DFT results

adsorbed Mn cluster of size n = 3 on Ag(111), lowest-energy structure found, unreacted with the surface
functional: r2SCAN+rVV10
remark: this method missed its lab check
E_b = [n E_adatom/slab − E_cluster/slab − (n − 1) E_slab]/n: 0.34 eV
energy cost of splitting off one atom as an isolated adatom: 0.76 eV
E_b = (E_slab + n E_atom − E_cluster/slab)/n: 2.35 eV